Calculated properties

gas-phase dissociative ionization e⁻ + MgPhCl → MgCl + Ph⁺ + 2 e⁻ | CCSD(T)//ωB97X-D3(BJ) (remark: not checked against measurements) | thermochemical threshold at 0 K 11.41 eV
amorphous GaZnO_x (Ga/Zn = 1/2), Zn atom (bonded to 3 O and 1 H; to 4 O without the defect; 1.90 Å from the defect) at an O vacancy holding one H (charge -1; as H on metal; the missing O was bonded to 1 Ga and 3 Zn; nearest metals Zn at 1.8 Å, Zn at 1.9 Å, Ga at 2.3 Å, Zn at 2.4 Å and Zn at 3.3 Å) | r2SCAN (remark: not checked against measurements; a learned potential made the glass; metals trap two of the electrons, and in HSE06 such forms are almost never as stable as charge +1; includes a lasting rearrangement of the glass; without the cell's charged background, about 0.2 eV higher per unit of positive charge; with the core hole its sign may differ) | Zn 1s binding energy shift without final-state effects, relative to the Zn average in the defect-free film 0.13 eV | initial-state chemical shift of the Zn 1s XPS binding energy from the same atom's defect-free value 0.70 eV
gaseous MoCp2, name: bis(cyclopentadienyl)molybdenum | G0W0@ωB97X-D3(BJ)//ωB97X-D3(BJ) (remark: not checked against measurements) | vertical ionization energy from occupied level 13 (counted from the HOMO, degenerate levels as one) 17.8 eV | vertical ionization energy from occupied level 14 (counted from the HOMO, degenerate levels as one) 22.3 eV | vertical ionization energy from occupied level 15 (counted from the HOMO, degenerate levels as one) 26.6 eV | vertical ionization energy from occupied level 16 (counted from the HOMO, degenerate levels as one) 26.9 eV
MgO (Fm-3m), Ga on Mg's site next to Sc on Mg's site, charge 0, atom: Ga with 6 O at 2.13 to 2.47 Å, part of the defect | PBEsol ΔSCF on r2SCAN geometries (remark: such values missed their lab check, which had only other elements) | ΔE_B(Ga 2p) relative to Ga_Mg (q = +1) -1.98 eV
amorphous InGaZnO4 (cooled at 270 K/ps), O atom (neighbours Ga at 1.87 Å (which has 4 O), Ga at 2.02 Å (5 O), In at 2.27 Å (6 O); 5.47 Å from the defect) at an O vacancy holding one H (charge 0; as H on metal; the missing O was bonded to 2 In, 1 Ga and 1 Zn; nearest metals Ga at 1.8 Å, Zn at 2.0 Å, In at 2.3 Å, In at 3.6 Å and In at 3.7 Å) | HSE06 on r2SCAN geometries (remark: not checked against measurements; a learned potential made the glass; this form is never the stable one in HSE06) | ¹⁷O isotropic hyperfine coupling constant -80.0 MHz | ¹⁷O hyperfine tensor eigenvalue closest to zero -70.0 MHz | intermediate-magnitude principal component of the oxygen-17 hyperfine interaction -70.0 MHz | ¹⁷O hyperfine coupling A_zz (largest-magnitude principal value) -100 MHz
reaction RhCp(CO)2* → Rh(CO)2* + (Cp)* on Rh(211) precovered with 11.2 H per nm², periodic surface cell of 1.78 square nanometres | r2SCAN+rVV10//rev-vdW-DF2 (remark: the same calculation in rev-vdW-DF2 missed its lab check on clean surfaces' barriers; an adsorbate's ring lies on the surface, and has nearly left its metal; only an estimate, as no saddle converged; the slab's lower magnetic state isn't used) | E_a from the adsorbed reactant 0.76 eV
SiH2Br2* dissociation to SiH2Br* and Br* on Mo/Si-terminated t-MoSi2(110) | rev-vdW-DF2 (remark: it probably has a faster way to split; the saddle is mainly another motion than the bond's breaking) | bromine-silicon distance in the activated complex (bond being broken) 3.57 angstrom | abs(ν_imag) at the TS, rigid slab 26 cm^-1 | net adsorbate charge at the transition state from Bader analysis -0.83 e | ZPVE correction to the forward barrier height 0.02 eV
clean anatase TiO2(101) surface, ordered monolayer of the sulfonic acid C4H10O3S (R-SO3H → RSO3* + H*, R = butyl, H* on a surface anion), surface density 2.58 molecules per nm², 1 in each cell | r2SCAN+rVV10 on rev-vdW-DF2 geometries (remark: this kind of calculation missed its lab check; such changes were mostly too negative) | work function change upon coating (vacuum level shift, no band bending) -1.09 eV
O vacancy close to the Ge(001)/HfO2 interface, 3.5 Å into the amorphous HfO2 from interface 2, the lower (001) face of Ge against HfO2, at a site bonded to 3 Hf, Fermi level at the VBM of Ge, against O2 molecules | HISS (remark: one site in one model; the defect moves or rebonds away from this site; not checked against measurements) | defect formation energy in charge state 0 3.56 eV
4H-SiC, As–B complex (AsSi–BC), most favourable atomic arrangement for each defect charge | DD-r2SCAN (remark: its two charges lie on unlike sites or axes; not checked against measurements) | charge-state transition level (0/+) referenced to the VBM 0.31 eV | pressure coefficient of ε(+1/0) − E_V 2 meV/GPa | shift per unit pressure of the (+1/0) trap depth measured from the conduction band edge, E_C − E_T 2 meV/GPa
reaction Si3H8* → SiH3SiHSiH3* + H* on Si-terminated PtSi(011) (axes b < a < c) precovered with 3.8 CH2CHCH2 per nm², periodic surface cell of 1.58 square nanometres | optB88-vdW//rev-vdW-DF2 (remark: not checked against measurements) | energy change of the surface reaction, each species adsorbed on its own -0.72 eV
H-terminated Ge(100)-(2×1) (one H per dimer atom), etch step (*Ge)2(*GeH)Ge• + COF2(g) → (*Ge)2(*GeH)GeF + COF(g) (the dangling bond taking F from COF2), lateral cell size: 1.28 nm² | transition-state theory on HSE06-D3(BJ)//r2SCAN+rVV10 with a ωB97M-V cluster correction (remark: r2SCAN+rVV10 missed its lab check on barriers; semilocal DFT tends to lower or remove radicals' barriers) | log10 of the elementary-step rate per free surface site in s⁻¹ from the gas at p = 1 Torr and T = 25 °C -21.5 | log10 of the elementary-step rate per free surface site in s⁻¹ from the gas at p = 1 Torr and T = 250 °C -11.1 | log10 of the elementary-step rate per free surface site in s⁻¹ from the gas at p = 1 Torr and T = 600 °C -5.3 | log10 of the rate constant in s⁻¹ for reaction from the adsorbed state at 25 °C -14.3 | log10 of the rate constant in s⁻¹ for reaction from the adsorbed state at 250 °C -2.7
otherwise bare GaAs(110), reaction H* + H* → H2(g) (recombinative desorption) at two bonded surface atoms (Al-H and As-H), 1.35 nm² simulation cell | RPBE//r2SCAN+rVV10 (remark: not checked against measurements) | reaction energy to the separated products 0.00 eV | reaction energy with products still adsorbed 0.07 eV | desorption energy of the gaseous product -0.07 eV
fluorinated monoclinic HfO2(-111) with 18.3 × 10¹⁴ F atoms/cm², recoil ejection of HfF from the surface, collective outward surface-normal recoil of 22.25 eV on HfF with its co-shared ligands, 4 Hf-O, 3 Hf-F and 1 F-Hf substrate bonds, Hf 2.72 Å below the highest atom, 1.31 nm² cell, 0 K, one trajectory | r2SCAN molecular dynamics (remark: may be off, as the trajectory didn't conserve energy well) | ΔE_pot(t = 247.39 fs) 14.61 eV | ΔE_pot(t = 285.38 fs) 13.64 eV | ΔE_pot(t = 327 fs) 14.61 eV | ΔE_pot(t = 367.49 fs) 15.36 eV
wurtzite AlN, Co-for-Al substitution (CoAl), charge -1, spin 3/2, about C3v symmetry, nucleus: Al with 4 N at 1.86 to 1.90 Å, 3.07 Å from the atom with the most spin, mean of 3 alike | r2SCAN on HSE06 geometries | quadrupole coupling constant C_Q(²⁷Al) -2.70 MHz | atomic spin population (Voronoi partitioning) 0.004 electrons
CH3CH(a) → CH3C(a) + H(a) on the Al-terminated (10-11) face of Ni2Al3 | optB88-vdW//rev-vdW-DF2 (remark: the same calculation in rev-vdW-DF2 missed its lab check) | E_a from the adsorbed reactant 1.40 eV